Simulation summary

monoclinic NiIrCa (space group C2/m, No. 12) by DFT (r2SCAN) => lattice constant a 8.978 Å, lattice constant b 5.189 Å, lattice constant c 5.135 Å
V6MoSi (space group Pm-3) by DFT (r2SCAN) => lattice constant a 4.754 Å, density 6.640 g/cm³, mean distance to the nearest neighbour 2.435 Å, mean distance from Si to its 12 nearest neighbours 2.654 Å
trigonal ZnHgMgS₃ (space group P3m1, No. 156), Ag substitutional on Hg (site 2 of 2), 1 in every 6 substituted by DFT (r2SCAN) => lattice constant a 3.968 Å, lattice constant c 19.77 Å, mean distance from the doped site to its 4 nearest neighbours 2.486 Å, change in volume per atom -0.801 %
triclinic TiHf₂S₂Se₄ (space group P1̄, No. 2) by r2SCAN+D3(BJ) => lattice constant a 3.647 Å, lattice constant b 6.050 Å, lattice constant c 9.651 Å, density 6.233 g/cm³, mean distance to the nearest neighbour 2.553 Å, mean distance from Hf to its 6 nearest neighbours 2.594 Å
tetragonal Pt₁₄FeTa (space group P4/mmm, No. 123) by DFT (r2SCAN) => lattice constant a 5.544 Å, lattice constant c 7.935 Å
cubic Co₄FeNb (space group F4̄3m, No. 216) by DFT (r2SCAN) => lattice constant a 6.626 Å
orthorhombic VNbO₅ (space group Pnma, No. 62), Zr substitutional on Nb, 1 in every 4 substituted by DFT (r2SCAN) => lattice constant a 11.99 Å, lattice constant b 5.599 Å, lattice constant c 7.044 Å, mean distance from the doped site to its 6 nearest neighbours 2.076 Å, change in volume per atom 2.406 %
orthorhombic FeNa₂Se₂ (space group Ibam, No. 72), Al substitutional on Fe, 1 in every 6 substituted by hybrid DFT (HSE06) (remark: not the ground state) => lattice constant a 6.725 Å, lattice constant b 11.85 Å, lattice constant c 5.983 Å, mean distance from the doped site to its 4 nearest neighbours 2.384 Å, change in volume per atom 2.251 %
hexagonal Mg₃BN₃, Mn substitutional on Mg (3-fold site), 1 in every 24 substituted by DFT (r2SCAN) => lattice constant a 3.534 Å, lattice constant c 16.04 Å, mean distance from the doped site to its 3 nearest neighbours 2.053 Å, change in volume per atom 0.143 %
trigonal Pd₂Si (space group P31m, No. 157), Cd substitutional on Pd (11-fold site), 1 in every 18 substituted by DFT (r2SCAN) => lattice constant a 6.523 Å, lattice constant c 3.482 Å, mean distance from the doped site to its 11 nearest neighbours 2.837 Å, change in volume per atom 1.386 %
fcc Co by DFT (PBEsol) => lattice constant a 3.470 Å; vs observed: a = 3.544 Å (fcc, high-temperature phase)
Ni3Sn-type InTi₃, Co substitutional on Ti, 1 in every 18 substituted by DFT (PBEsol) => lattice constant a 5.816 Å, lattice constant c 4.690 Å, mean distance from the doped site to its 12 nearest neighbours 2.846 Å, change in volume per atom -1.528 %
2H-TaS2 (space group P63/mmc), Hf substituting for Ta, 4.17% Hf by r2SCAN+D3(BJ) => lattice constant a 3.330 Å, lattice constant c 12.10 Å, mean distance from the doped site to its 6 nearest neighbours 2.525 Å, change in volume per atom 0.622 %
rhombohedral Pd₃Ge₄ (space group R3̄m, No. 166) by DFT (r2SCAN) => lattice constant a 3.938 Å, lattice constant c 27.20 Å, density 8.316 g/cm³, mean distance to the nearest neighbour 2.556 Å, shortest distance between two atoms 2.516 Å
monoclinic Sn₂Ni₃ (space group C2/m, No. 12), As substitutional on Sn (6-fold site), 1 in every 12 substituted by DFT (r2SCAN) => lattice constant a 9.031 Å, lattice constant b 5.213 Å, lattice constant c 7.128 Å, mean distance from the doped site to its 6 nearest neighbours 2.497 Å, change in volume per atom -1.156 %
orthorhombic Zn₂MgSrF₈ (space group Cmmm, No. 65), Al substitutional on Zn, 1 in every 8 substituted by DFT (r2SCAN) => lattice constant a 6.602 Å, lattice constant b 6.928 Å, lattice constant c 6.849 Å, mean distance from the doped site to its 6 nearest neighbours 1.802 Å, change in volume per atom 0.152 %
tetragonal SnSr₂O₄ (space group P4₂/ncm, No. 138), Ta substitutional on Sn, 1 in every 4 substituted by DFT (r2SCAN) => lattice constant a 5.800 Å, mean distance from the doped site to its 6 nearest neighbours 2.008 Å
AgSbO3 (space group C2/m), As substituting for Sb, 1 in 6 by hybrid DFT (HSE06) => lattice constant a 5.328 Å, lattice constant b 9.058 Å, lattice constant c 6.273 Å, mean distance from the doped site to its 6 nearest neighbours 1.849 Å, change in volume per atom -2.540 %
GaAl3P3Sb (space group R3m) by hybrid DFT (HSE06) => lattice constant a 7.984 Å, lattice constant c 9.767 Å
trigonal Ta₃Si₅C₈ (space group P3m1, No. 156), Nb substitutional on Ta (site 1 of 3), Nb doping level: 11.1% by DFT (r2SCAN) => lattice constant a 3.176 Å, lattice constant c 21.62 Å, mean distance from the doped site to its 4 nearest neighbours 2.085 Å, change in volume per atom 0.053 %
orthorhombic Ga₃InN₂As₂ (space group Cmm2, No. 35), C substitutional on N, 1 in every 8 substituted by DFT (r2SCAN) => lattice constant a 7.107 Å, lattice constant b 7.434 Å, lattice constant c 5.322 Å, mean distance from the doped site to its 4 nearest neighbours 2.077 Å, change in volume per atom 0.065 %
tetragonal BiGd₂O₂ (space group I4/mmm, No. 139), Ta substitutional on Gd, Ta doping level: 25% by DFT (PBEsol) => lattice constant a 3.838 Å, lattice constant c 12.37 Å, mean distance from the doped site to its 4 nearest neighbours 2.015 Å, change in volume per atom -9.889 %
1T-PtS2 (space group P-3m1), Te substituting for Pt, 1 in 9 by r2SCAN+rVV10 => lattice constant a 3.553 Å, lattice constant c 5.468 Å, mean distance from the doped site to its 6 nearest neighbours 2.614 Å, change in volume per atom 5.287 %
orthorhombic ordered Ga₀.₇₅Al₀.₂₅N (space group Fmm2, No. 42) by hybrid DFT (HSE06) => lattice constant a 6.314 Å, lattice constant b 12.63 Å, lattice constant c 8.925 Å